Simulation summary

NH⁻ formation from gaseous HN<sub>3</sub> by electron-induced ion-pair dissociation, leaving N<sub>2</sub>⁺, parent molecule: hydrazoic acid / r2SCAN-D4//ωB97X-D3(BJ) (remark: not checked against measurements) / 0 K thermochemical threshold energy: 16.32 eV
dissociative ionization of gas-phase WCl<sub>5</sub>(OH<sub>2</sub>) by electron impact to give WCl<sub>4</sub>(OH<sub>2</sub>)⁺ + Cl + 2e⁻ / r2SCAN-D4//ωB97X-D3(BJ) (remark: not checked against measurements) / 0 K thermochemical threshold energy: 10.40 eV
gas-phase dissociative electron attachment e⁻ + BHMeCl → BMeCl⁻ + H / CCSD(T)//ωB97X-D3(BJ) (remark: not checked against measurements) / 0 K thermochemical threshold energy: 3.73 eV
MoHCl<sub>3</sub> + Cl⁻ channel of DEA to gaseous MoHCl<sub>4</sub> / ωB97M-V//ωB97X-D3(BJ) (remark: not checked against measurements) / 0 K thermochemical threshold energy: -1.40 eV
dissociative ionization of gas-phase NH<sub>2</sub>Cl by electron impact to give NH<sub>2</sub>⁺ + Cl + 2e⁻ / CCSD(T)//ωB97X-D3(BJ) (remark: not checked against measurements) / 0 K thermochemical threshold energy: 13.64 eV
gas-phase dissociative electron attachment e⁻ + SiF3(OEt) → SiF3 + OEt⁻ / r2SCAN-D4//ωB97X-D3(BJ) (remark: not checked against measurements) / 0 K thermochemical threshold energy: 3.54 eV
Co(CO)<sub>3</sub> + H⁻ channel of DEA to gaseous CoH(CO)<sub>3</sub> / ωB97M-V//ωB97X-D3(BJ) (remark: not checked against measurements; unsure, as CCSD(T) disagrees; the double hybrid and the other functionals disagree) / 0 K thermochemical threshold energy: 1.46 eV
SF<sub>2</sub> + Cl⁻ channel of DEA to gaseous SF<sub>2</sub>Cl / B2GP-PLYP-D3(BJ)//ωB97X-D3(BJ) (remark: not checked against measurements) / 0 K thermochemical threshold energy: -2.46 eV
gas-phase dissociative ionization e⁻ + Bi(NMe2)2 → Bi(NMe2)⁺ + NMe2 + 2 e⁻ / r2SCAN-D4//ωB97X-D3(BJ) (remark: not checked against measurements) / 0 K thermochemical threshold energy: 8.11 eV
the gas-phase dissociative ionization e⁻ + PtMe(cod) → Pt(cod)⁺ + CH3 + 2 e⁻, cod: 1,5-cyclooctadiene / PBE0-D3(BJ)//ωB97X-D3(BJ) (remark: not checked against measurements) / 0 K thermochemical threshold energy: 8.54 eV
electron-induced heterolytic dissociation GaBr<sub>3</sub>(C<sub>2</sub>H<sub>4</sub>) → GaBr<sub>3</sub>⁻ + C<sub>2</sub>H<sub>4</sub>⁺ in the gas phase / r2SCAN-D4//ωB97X-D3(BJ) (remark: not checked against measurements) / 0 K thermochemical threshold energy: 8.45 eV
gas-phase ion-pair formation e⁻ + GaMe(OMe)2 → Ga(OMe)2⁺ + CH3⁻ + e⁻ / B2GP-PLYP-D3(BJ)//ωB97X-D3(BJ) (remark: not checked against measurements) / 0 K thermochemical threshold energy: 10.55 eV
electron-attachment-induced fragmentation of vapor-phase SiF(OSiH<sub>3</sub>) into Si(OSiH<sub>3</sub>)⁻ and neutral F / PBE0-D3(BJ)//ωB97X-D3(BJ) (remark: not checked against measurements) / 0 K thermochemical threshold energy: 5.47 eV
gas-phase dissociative electron attachment e⁻ + ZrH(NHMe)3 → Zr(NHMe)3 + H⁻ / B2GP-PLYP-D3(BJ)//ωB97X-D3(BJ) (remark: not checked against measurements) / 0 K thermochemical threshold energy: 2.62 eV
InF<sub>2</sub> + H⁻ channel of DEA to gaseous InHF<sub>2</sub> / r2SCAN-D4//ωB97X-D3(BJ) (remark: not checked against measurements) / 0 K thermochemical threshold energy: 2.10 eV
dissociative ionization of gas-phase CHFBrI by electron impact to give CHFBr⁺ + I + 2e⁻ / ωB97M-V//ωB97X-D3(BJ) / 0 K thermochemical threshold energy: 10.28 eV
electron-attachment-induced cleavage of vapor-phase IrCl2Br into neutral IrCl2 and the atomic bromine anion / B2GP-PLYP-D3(BJ)//ωB97X-D3(BJ) (remark: not checked against measurements) / 0 K thermochemical threshold energy: -1.13 eV
gas-phase dissociative ionization e⁻ + SiCl(OMe) → Si(OMe) + Cl⁺ + 2 e⁻ / B2GP-PLYP-D3(BJ)//ωB97X-D3(BJ) (remark: not checked against measurements) / 0 K thermochemical threshold energy: 17.48 eV
electron-induced heterolytic cleavage SiF<sub>2</sub>(NH<sub>2</sub>)<sub>2</sub> → SiF(NH<sub>2</sub>)<sub>2</sub>⁺ + F⁻ in the gas phase / ωB97M-V//ωB97X-D3(BJ) (remark: not checked against measurements) / 0 K thermochemical threshold energy: 9.98 eV
the gas-phase dissociative electron attachment e⁻ + TaCl3(OH) → TaCl2(OH) + Cl⁻ / PBE0-D3(BJ)//ωB97X-D3(BJ) (remark: not checked against measurements; a ground state's spin is unsure) / 0 K thermochemical threshold energy: 0.83 eV
gas-phase dissociative electron attachment e⁻ + nPrOH → CH3CH2CHOH⁻ + H, parent molecule: 1-propanol / PBE0-D3(BJ)//ωB97X-D3(BJ) (remark: not checked against measurements) / 0 K thermochemical threshold energy: 4.14 eV
the gas-phase dissociative ionization e⁻ + SbO2Br → SbO2 + Br⁺ + 2 e⁻ / ωB97M-V//ωB97X-D3(BJ) (remark: not checked against measurements) / 0 K thermochemical threshold energy: 13.54 eV
gas-phase dissociative ionization e⁻ + Ag(Me-amd) → Ag + Me-amd⁺ (rearranged) + 2 e⁻, Me-amd: N,N'-dimethylacetamidinato / r2SCAN-D4//ωB97X-D3(BJ) (remark: not checked against measurements) / 0 K thermochemical threshold energy: 10.04 eV
gas-phase dissociative electron attachment e⁻ + SeMe(vinyl) → SeMe + C2H3⁻ / r2SCAN-D4//ωB97X-D3(BJ) (remark: not checked against measurements) / 0 K thermochemical threshold energy: 2.52 eV
dissociative ionization of gaseous CH<sub>2</sub>FCN to CH<sub>2</sub>F⁺ + CN + 2e⁻ by electron impact, parent molecule: fluoroacetonitrile / PBE0-D3(BJ)//ωB97X-D3(BJ) / 0 K thermochemical threshold energy: 14.21 eV
gas-phase dissociative ionization e⁻ + MgCp(SH) → Mg(SH) + Cp⁺ + 2 e⁻ / PBE0-D3(BJ)//ωB97X-D3(BJ) (remark: not checked against measurements) / 0 K thermochemical threshold energy: 11.69 eV
the gas-phase ion-pair formation e⁻ + Mo(CF3)Cl5 → Mo(CF3)Cl4⁺ (rearranged) + Cl⁻ + e⁻ / PBE0-D3(BJ)//ωB97X-D3(BJ) (remark: not checked against measurements) / 0 K thermochemical threshold energy: 6.20 eV
gas-phase ion-pair formation e⁻ + [LiH]2 → LiH⁺ (as loosely held pieces) + LiH⁻ + e⁻ / CCSD(T)//ωB97X-D3(BJ) (remark: not checked against measurements) / 0 K thermochemical threshold energy: 9.36 eV
gas-phase ion-pair formation e⁻ + IrCp(CO)(N2) → Ir(CO)(N2)⁺ + Cp⁻ + e⁻ / r2SCAN-D4//ωB97X-D3(BJ) (remark: not checked against measurements) / 0 K thermochemical threshold energy: 10.27 eV
gas-phase dissociative electron attachment e⁻ + SiMe2 → SiMe + CH3⁻ / r2SCAN-D4//ωB97X-D3(BJ) (remark: not checked against measurements) / 0 K thermochemical threshold energy: 3.04 eV
the gas-phase dissociative electron attachment e⁻ + CHF2CF2CH2F → CH2FCF2 + CHF2⁻, parent molecule: 1,1,2,2,3-pentafluoropropane / r2SCAN-D4//ωB97X-D3(BJ) (remark: not checked against measurements) / 0 K thermochemical threshold energy: 3.10 eV
the gas-phase dissociative electron attachment e⁻ + H2NCH2CH2NH2 → NH2CH2CH2NH + H⁻, parent molecule: ethylenediamine / CCSD(T)//ωB97X-D3(BJ) (remark: not checked against measurements) / 0 K thermochemical threshold energy: 3.48 eV